{"formula": "HN(CH3)2(a) → CH3NHCH2(a) + H(a) on the Ru(10-11) facet", "xc": "RPBE//rev-vdW-DF2", "remark": "not checked against measurements", "energy change of the surface reaction, each species adsorbed on its own [eV]": -0.20}
{"formula": "CH3C(C)N(a) → CH3CC(a) + N(a) on the Mo(321) facet", "xc": "optB88-vdW//rev-vdW-DF2", "remark": "not checked against measurements", "energy change of the surface reaction, each species adsorbed on its own [eV]": -0.77}
{"formula": "the reaction CCHC(O)CHCC* → CCHC(O)CHC* + C* on Rh(211)", "xc": "rev-vdW-DF2", "remark": "not checked against measurements", "energy change of the surface reaction, each species adsorbed on its own [eV]": -0.53}
{"formula": "amorphous SiO2 with 4.1×10¹⁴ OH/cm²", "case": "reaction O-H* + Mo(NMe2)4 → O-Mo(NMe2)3* + HNMe2 (Mo(NMe2)4 = tetrakis(dimethylamido)molybdenum) at a full inhibitor layer of acetic acid (bound by AcOH + OH* → C2H3O2* + H2O; 3.4 per nm²), less one molecule per cell,, 1.45 nm² periodic slab model", "xc": "rev-vdW-DF2//r2SCAN+rVV10", "remark": "not checked against measurements; one patch of a glass that a learned potential made; the slab has a lower form", "adsorbed-product state energy with respect to the isolated reactants [eV]": -1.34, "energy of the separated products relative to the separated reactants [eV]": -0.45}